Calculated properties

[DFT-r2SCAN] VBN2 [R3m]: magnetic moment = 0.00 Bohr magnetons per atom
[DFT-r2SCAN] Pd2AuGaO5 [Pm, No. 6]: magnetic moment = 0.00 Bohr magnetons per atom
[DFT-r2SCAN] HoCr2Si2 [I4/mmm, No. 139] (remark: 4f moments left out): magnetic moment = 0.00 Bohr magnetons per atom
[r2SCAN+U] BiFe2TaO8 [Imm2, No. 44]: magnetic moment = 0.00 Bohr magnetons per atom
[DFT-r2SCAN] FeGa2Al [P2/m, No. 10]: magnetic moment = 0.00 Bohr magnetons per atom
[DFT-r2SCAN] InRhF6 [R-3]: magnetic moment = 0.00 Bohr magnetons per atom
[DFT-r2SCAN] VMn3Al2 [P-3m1, No. 164]: magnetic moment = 1.33 Bohr magnetons per atom
[r2SCAN+rVV10] CuSn2Bi3 [P3, No. 143]: magnetic moment = 0.00 Bohr magnetons per atom
[r2SCAN+rVV10] Be3Bi2P4 [C2/m, No. 12]: magnetic moment = 0.00 Bohr magnetons per atom
[r2SCAN+U] AcCoO3 [Ibam, No. 72]: magnetic moment = 0.00 Bohr magnetons per atom
[DFT-r2SCAN] IrCuSi2 [P21/m, No. 11]: magnetic moment = 0.00 Bohr magnetons per atom
[r2SCAN+rVV10] Y2ZnNiSe5 [Cm, No. 8] (remark: the magnetic order is undecided): magnetic moment = 0.07 Bohr magnetons per atom
[r2SCAN+rVV10] YSn2TaN4 [P-3m1, No. 164]: magnetic moment = 0.00 Bohr magnetons per atom
[DFT-r2SCAN] Li2AgAsS4 [I-4, No. 82]: magnetic moment = 0.00 Bohr magnetons per atom
[r2SCAN+U] Fe6AlTi4O16(AsO4) [C2, No. 5]: magnetic moment = 0.00 Bohr magnetons per atom
[r2SCAN+U] Ca2TiF6 [I4/mmm, No. 139] (remark: the magnetic order is undecided): magnetic moment = 0.22 Bohr magnetons per atom
[DFT-r2SCAN] HfTa2N4H2 [P-3m1, No. 164]: magnetic moment = 0.00 Bohr magnetons per atom
[r2SCAN+U] LaMnHfO5 [Cc, No. 9]: magnetic moment = 0.50 Bohr magnetons per atom
[r2SCAN+U] BaCuFeO3 [Pc]: magnetic moment = 0.00 Bohr magnetons per atom
[DFT-HSE06] BaLaV2O6 [P4/nmm, No. 129] (remark: the magnetic order is undecided): magnetic moment = 0.00 Bohr magnetons per atom
[r2SCAN+rVV10] Pt3P4 [P-1, No. 2]: magnetic moment = 0.00 Bohr magnetons per atom
[r2SCAN+rVV10] TbSn3Bi5 [R3m, No. 160] (remark: 4f moments left out): magnetic moment = 0.00 Bohr magnetons per atom
[DFT-r2SCAN] Sr2LuYAl2Ti2O12 [P1, No. 1]: magnetic moment = 0.00 Bohr magnetons per atom
[r2SCAN+U] Fe3AsO6 [R3, No. 146]: magnetic moment = 0.00 Bohr magnetons per atom
[r2SCAN+rVV10] La2PdAg2Bi4 [Amm2]: magnetic moment = 0.00 Bohr magnetons per atom
[r2SCAN+rVV10] AgGa4P3Se2 [R3m, No. 160]: magnetic moment = 0.00 Bohr magnetons per atom
[r2SCAN+U+rVV10] Fe7Si3O10(OH)8 [P1] (remark: the magnetic order is undecided): magnetic moment = 0.56 Bohr magnetons per atom
[DFT-r2SCAN] Li2Sc3AsS4 [R-3m]: magnetic moment = 0.00 Bohr magnetons per atom
[r2SCAN+rVV10] Nb2Mn3Al [P63/mmc]: magnetic moment = 0.00 Bohr magnetons per atom
[DFT-r2SCAN] Cu [Fm-3m]: magnetic moment = 0.00 Bohr magnetons per atom
[DFT-HSE06] KGaTe2 [I213]: magnetic moment = 0.00 Bohr magnetons per atom
[r2SCAN+U] CsVF3 [R3m, No. 160]: magnetic moment = 0.00 Bohr magnetons per atom